Na$_2$BiSbSe$_4$ (space group P2/m) was studied in PBEsol+D3(BJ), where its computed smallest direct gap equals 1.009 eV.
ordered Zr$_{0.5}$Ti$_{0.5}$Se$_3$ (space group Pm) was studied in r2SCAN+D3(BJ), where its mean nearest-neighbour distance of Se equals 2.441 Å.
Within hybrid DFT (HSE06), Zr$_2$PdSi$_2$ (space group Immm) is found to have a compression modulus of 163 GPa.
HfRhCo$_4$ (space group F$\bar{4}$3m) was studied in PBEsol+DMFT, where its largest long-lived d-shell local moment in the paramagnetic state equals 0.683 Bohr magnetons, its maximum short-time (τ = 0) d-shell moment equals 1.568 Bohr magnetons and its effective mass enhancement equals 1.967.
Sc2AsTe (space group P63/mmc) (-3% biaxial strain in the (0001) plane) was studied in DFT (LDA), where its N(E) within ~0.2 eV of E$_F$ equals 0.497 states/eV per atom, its E(ε) − E(0) equals 17.57 meV atom⁻¹ and its avg. in-plane stress (+ = tension) equals -4.460 GPa.
Within optB88-vdW, CdNbPt2 (space group P4/mmm) is found to have a ΔE$_f$ of -0.58 eV atom⁻¹.
Ca2AuCuP2 (space group P-6m2) (-0.5% biaxial strain in the (10-10) plane) was studied in v2-sregTM, where its N(E) within ~0.2 eV of E$_F$ equals 0.203 states/eV per atom.
Within hybrid DFT (HSE06), Cs2AsCl5 (space group I4mm) is found to have a computed smallest direct gap of 4.342 eV.